Computed values

Pd2SeS3 (#4), As incorporated on the Se sublattice (As_Se), 1 in 4 / hybrid DFT (HSE06) (remark: doubtful: it includes the strain energy of another functional's geometry) / energy of substitution: 0.93 eV
K2Pb2AsSb (#156), Se incorporated on the Sb sublattice (Se_Sb), 1 in 4 / DFT-PBEsol (remark: doubtful) / energy of substitution: -0.69 eV
TiAu8 (#139), Pt incorporated on the Au sublattice (Pt_Au) (next to 11 Au and 1 Ti), 1 in 24 / hybrid DFT (HSE06) / energy of substitution: -0.42 eV
In2Ga2PAs3 (#5), Te incorporated on the As sublattice (Te_As) (site 1 of 2), 1 in 12 / hybrid DFT (HSE06) (remark: doubtful) / energy of substitution: 0.98 eV
Cu2ZnSiS2Te2 (#5), Sb incorporated on the Te sublattice (Sb_Te), 1 in 8 / BEEF-vdW (remark: doubtful: it includes the strain energy of another functional's geometry) / energy of substitution: 0.94 eV
A15 niobium-germanium, Na incorporated on the Ge sublattice (Na_Ge), 1 in 8 / DFT (r2SCAN) / energy of substitution: 4.63 eV
Ti6IrPd (Pm-3), Cu substituting for Ir, 1 in 4 / hybrid DFT (HSE06) / energy of substitution: 2.10 eV
CuHg2InS4 (Pmn21), Ni substituting for Cu, 1 in 4 / r²SCAN+rVV10 / energy of substitution: 0.45 eV
HfZrMoN3 (P63mc), W substituting for Mo, 1 in 8 / r²SCAN+SOC (remark: doubtful: it includes the strain energy of another functional's geometry) / energy of substitution: 0.26 eV
Pb7S2Se3Te2 (#2), Cl incorporated on the Se sublattice (Cl_Se) (site 1 of 2), 1 in 6 / DFT (r2SCAN) / energy of substitution: -0.17 eV
NaMgIrH6 (F-43m), Sn substituting for Ir, 1 in 4 / SCAN (remark: doubtful: it includes the strain energy of another functional's geometry) / energy of substitution: 7.28 eV
AlB2-type zirconium diboride (#191), Nb incorporated on the Zr sublattice (Nb_Zr), 1 in 8 / hybrid DFT (HSE06) / energy of substitution: 0.89 eV
Ti5As2S (#55), Se incorporated on the S sublattice (Se_S), 1 in 4 / LAK (remark: doubtful: it includes the strain energy of another functional's geometry) / energy of substitution: 1.33 eV
Ni3Sn-type Ti3In, Na incorporated on the Ti sublattice (Na_Ti), 1 in 18 / DFT (r2SCAN) / energy of substitution: 1.95 eV
Hf3TiBi2P2 (#156), Sb incorporated on the Bi sublattice (Sb_Bi) (next to 6 Hf), 1 in 8 / PET-OMAD-S (machine-learned potential) / energy of substitution: -0.68 eV
Al3NP2 (#44), C incorporated on the N sublattice (C_N), 1 in 9 / MACE-MPA-0 (machine-learned potential) / energy of substitution: 2.60 eV
Na2GeS3 (#14), O incorporated on the S sublattice (O_S) (5-fold site), 1 in 12 / OFR2 (remark: doubtful: it includes the strain energy of another functional's geometry) / energy of substitution: -1.16 eV
Ti3TaAl2C2 (#156), Ag incorporated on the Ti sublattice (Ag_Ti) (site 2 of 3), 1 in 12 / DFT (r2SCAN) / energy of substitution: 4.07 eV
Hf4ZrS10 (#164), In incorporated on the Hf sublattice (In_Hf) (site 2 of 2), 1 in 12 / r²SCAN+rVV10 / energy of substitution: 4.86 eV
Sn5Ge6Si5 (#1), Al incorporated on the Ge sublattice (Al_Ge) (site 5 of 6), 1 in 12 / hybrid DFT (HSE06) / energy of substitution: 0.20 eV
β-MgMoO4 (C2/m), Na substituting for Mg (site 1 of 2), 1 in 8 / r²SCAN+rVV10 / energy of substitution: 4.60 eV
Ag2ZnSiTe4 (#121), Ga incorporated on the Si sublattice (Ga_Si), 1 in 5 / PET-OMAD-S (machine-learned potential) / energy of substitution: -0.80 eV
IrGe4 (P3121), Lu substituting for Ir, 1 in 6 / TM (remark: doubtful: it includes the strain energy of another functional's geometry) / energy of substitution: 2.00 eV
V4AuCuC2 (#187), Ni incorporated on the Cu sublattice (Ni_Cu), 1 in 4 / DFT (r2SCAN) / energy of substitution: -0.25 eV
Fe4TiSi3 (#123), P incorporated on the Si sublattice (P_Si) (site 1 of 3), 1 in 12 / hybrid DFT (HSE06) / energy of substitution: 1.85 eV
HfSn3S2Se6 (P2/m), Te substituting for S, 1 in 4 / DFT (LDA) (remark: doubtful: it includes the strain energy of another functional's geometry) / energy of substitution: 0.82 eV
KLiSO4 (lithium potassium sulfate) (#173), P incorporated on the O sublattice (P_O) (2-fold site), 1 in 24 / SevenNet-0 (machine-learned potential) / energy of substitution: 4.83 eV
Cd3HgSeTe3 (#156), As incorporated on the Te sublattice (As_Te) (next to 4 Cd), 1 in 12 / hybrid DFT (HSE06) (remark: doubtful: it includes the strain energy of another functional's geometry) / energy of substitution: 1.79 eV
Nb5Ru6Pt (#12), Ta incorporated on the Nb sublattice (Ta_Nb) (site 3 of 3), 1 in 10 / DFT (r2SCAN) / energy of substitution: -0.33 eV
A-type yttrium oxide, Nb incorporated on the Y sublattice (Nb_Y), 1 in 18 / r²SCAN+rVV10 / energy of substitution: 4.70 eV
Sr2Au4AgGa3 (C222), Zn substituting for Ga (4-fold site), 1 in 9 / DFT-PBEsol / energy of substitution: 0.27 eV
TaW6Mo (#123), Zr incorporated on the Ta sublattice (Zr_Ta), 1 in 4 / DFT-PBEsol / energy of substitution: 0.51 eV